Simulation summary

Zr<sub>2</sub>S<sub>3</sub> (space group R-3), neutral interstitial H atom (H<sub>i</sub>), 40-atom cell, Zr-rich growth conditions by r²SCAN+SOC (remark: doubtful: it includes the strain energy of another functional's geometry) → formation energy 0.54 eV
zirconium monogermanide (space group Cmcm), neutral Zr monovacancy (V<sub>Zr</sub>), 24-atom cell, Zr-rich growth conditions by MACE-MPA-0 (machine-learned potential) → formation energy 2.85 eV
Ti5Cu3Al2 (space group P3m1), neutral Cu vacancy (site 3 of 3), 40-atom cell, from the pure elements by r2SCAN → formation energy 1.28 eV
Ni<sub>6</sub>PtCo (space group P-6m2), neutral Pt-on-Ni antisite defect (Pt<sub>Ni</sub>) (site 2 of 2), 24-atom simulation cell, with respect to the elemental phases by HSE06 (remark: doubtful: it includes the strain energy of another functional's geometry) → formation energy -0.18 eV
ordered Mg<sub>0.4</sub>Hg<sub>0.4</sub>Zn<sub>0.2</sub>S (space group Cm), neutral S monovacancy (V<sub>S</sub>) (next to 1 Hg, 1 Mg and 2 Zn), 30-atom simulation cell, with respect to the elemental phases by r2SCAN → formation energy 2.35 eV
CdSb<sub>2</sub>O<sub>6</sub> (space group P-31m), neutral Sb monovacancy (V<sub>Sb</sub>), 27-atom simulation cell, with respect to the elemental phases by r2SCAN (remark: doubtful: it includes the strain energy of another functional's geometry) → formation energy 13.62 eV
InZn<sub>3</sub>Hf<sub>2</sub> (space group Fmmm), neutral Zn monovacancy (V<sub>Zn</sub>) (next to 6 Hf, 3 In and 2 Zn), 36-atom simulation cell, with respect to the elemental phases by SevenNet-l3i5 (machine-learned potential) → formation energy 1.27 eV
Hf4PtSe6Te4 (space group P3m1), neutral Hf vacancy (site 4 of 4), 45-atom cell, from the pure elements by SevenNet-0 (machine-learned potential) (remark: doubtful: it includes the strain energy of another functional's geometry) → formation energy 3.72 eV
Nb4AsP3 (space group Pc), neutral Nb vacancy (next to 2 As and 4 P), 32-atom cell, from the pure elements by HSE06 (remark: doubtful: it includes the strain energy of another functional's geometry) → formation energy 4.99 eV
GaBPSb (space group P3m1), neutral Sb-on-B antisite defect (Sb<sub>B</sub>), 36-atom simulation cell, with respect to the elemental phases by MACE-MPA-0 (machine-learned potential) → formation energy 0.39 eV
CsCl-type ZnSc, neutral Zn monovacancy (V<sub>Zn</sub>), 32-atom cell, Sc-rich growth conditions by PET-OMat-S (machine-learned potential) → formation energy 0.86 eV
Pd<sub>2</sub>LaBaAs<sub>2</sub> (space group P-3m1), neutral Pd-on-As antisite defect (Pd<sub>As</sub>), 24-atom simulation cell, with respect to the elemental phases by r²SCAN+SOC (remark: doubtful: it includes the strain energy of another functional's geometry) → formation energy 2.27 eV